Simulation summary

With MACE-MPA-0 (machine-learned potential), we obtain for Ba2Bi2O2S3 (C2/m) (remark: without LO-TO splitting) a top optical phonon of 575 cm⁻¹. With r2SCAN, we obtain for In2GaTe3 (P-3m1) (biaxially strained by +2% in the (0001) plane) a lattice constant a of 4.408 Å, a lattice constant c of 10.39 Å, a density of 6.478 g/cm³, a mean distance to the nearest neighbour of 3.065 Å, a shortest distance from In to its first shell of neighbours of 3.065 Å and a longest distance from In to its first shell of neighbours of 3.126 Å. With PBEsol, we obtain for Ba2IrNiO6 (Fm-3m) (+3% biaxial strain in the (001) plane) (remark: doubtful: two programs disagree under PBEsol) a density of states within about 0.2 eV of the Fermi level of 0.379 states/eV per atom, an energy relative to the unstrained cell of 13.44 meV/atom and a mean in-plane stress, positive in tension of 5.038 GPa. Calculations on CaZn2SeO6 (R3) with r2SCAN+D3(BJ) yield a mean electron mass of 0.37 electron masses. Calculations on InGa2AlSb4 (R3m) with rev-vdW-DF2 (remark: doubtful: it includes the strain energy of another functional's geometry) yield an energy of formation of -0.1 eV per atom. Calculations on Ba2Y2LiAg3 (I4mm) with HSE06 yield an energy of formation of -0.2 eV per atom. Calculations on Mg2NiZn3 (R-3m) with PET-OMat-S (machine-learned potential) yield a bulk modulus of 79 GPa. Calculations on Zr3TiO8 (P-43m) with DD-r2SCANH yield a theoretical smallest direct gap of 5.681 eV. With PBEsol, we obtain for MoRh (P4/mmm) a volume of 14 Å³ per atom. Calculations on Li2AlRhO4 (P2/m) with WC yield a theoretical band gap of 1.5 eV. With HISS+SOC, we obtain for Y2SeO5 (Aem2) (same cell size and shape as Bi2SeO5) a theoretical smallest direct gap of 6.041 eV. Calculations on Nb3Ru2Mo2 (R-3m) with r2SCAN+SOC yield a volume of 16 Å³ per atom. With r2SCAN, we obtain for Ca2AuAs (Fm-3m) (same cell size and shape as Ca2AuSb) a mean distance to the nearest neighbour of 3.243 Å and a mean distance from the As site to its 8 nearest neighbours of 3.243 Å. Calculations on CsIrS2 (P-3m1) with AM05 yield a volume of 22 Å³ per atom. With PBEsol, we obtain for HfTi2C2 (R-3m) a volume of 13 Å³ per atom. With r2SCAN, we obtain for Ba2Ca3Ge (R-3m) an energy of formation of -0.1 eV per atom. Calculations on Ti2Si2O7 (C2/m) with LDA yield a theoretical band gap of 0.0 eV. With PBEsol, we obtain for Cu2HgSiSeS2Te (Cm) a lowest optical phonon at the zone centre (negative if imaginary) of 26.08 cm⁻¹. Calculations on Au2BrI (P-42_1m) (uniaxial strain ∥ [110]: +0.5%) with LDA yield a theoretical band gap of 1.4 eV. With r2SCAN, we obtain for SrLaPSe (R3m) (+0.8% biaxial strain in the (0001) plane) a lowest optical phonon at the zone centre (negative if imaginary) of 92.74 cm⁻¹, a mean electronic relative permittivity of 7.241 and a long-wavelength refractive index (mean over directions) of 2.691. Calculations on InMnVF6 (P312) with LDA+U yield a hole mass (harmonic mean over directions) of 2.178 m_e and a largest spin moment on one atom of 4.639 μB. With LDA, we obtain for AuPd2Sn (P4/mmm) a volume of 16 Å³ per atom. Calculations on LaRhCo2 (R-3m) with r2SCAN yield a lowest optical phonon at the zone centre (negative if imaginary) of 64.85 cm⁻¹. With r2SCAN+rVV10, we obtain for 2H-vanadium diselenide (P6_3/mmc) a largest spin moment on one atom of 1.118 μB.